DFT-PBEsol run on adsorbed rhenium cluster of 4 atoms on single-layer MoS2, lowest-energy geometry found, no chemical reaction with the support (remark: the same calculation in r2SCAN+rVV10 missed its lab check; the intact adatom is only metastable; rests on an intact structure that is metastable against reacting with the surface) finished: binding energy per atom relative to isolated adatoms (positive = bound) = 2.88 eV, E_detach (one atom to an isolated adatom) = 4.66 eV
RPBE run on Ta_6 cluster on clean Si-Co-Si-trilayer-terminated CoSi2(111), lowest-energy geometry found, no chemical reaction with the support (remark: the same calculation in r2SCAN+rVV10 missed its lab check; a much lower form may have been missed; a larger cell may hold a lower, longer shape; the heaped form may be barely stable, or a saddle) finished: binding energy per atom relative to isolated adatoms (positive = bound) = -0.70 eV, E_detach (one atom to an isolated adatom) = -0.35 eV, formation energy per metal atom (reference: bulk metal) = 0.67 eV, mean adsorption energy per atom relative to free atoms (positive = exothermic) = 6.81 eV
r2SCAN+rVV10 run on Sn5 cluster on Ag(111), lowest-energy geometry found, no chemical reaction with the support (remark: this method missed its lab check) finished: binding energy per atom relative to isolated adatoms (positive = bound) = 0.65 eV, E_detach (one atom to an isolated adatom) = 0.77 eV, mean adsorption energy per atom relative to free atoms (positive = exothermic) = 3.62 eV, energy required to break up into separate 3- and 2-atom clusters on the surface = 0.80 eV
rev-vdW-DF2 run on a 4-atom Sn cluster on monolayer MoTe2, lowest form found, unreacted with the surface (remark: the same calculation in r2SCAN+rVV10 missed its lab check) finished: binding energy per atom relative to isolated adatoms (positive = bound) = 1.36 eV, E_detach (one atom to an isolated adatom) = 1.92 eV, energy required to break up into separate 2- and 2-atom clusters on the surface = 2.00 eV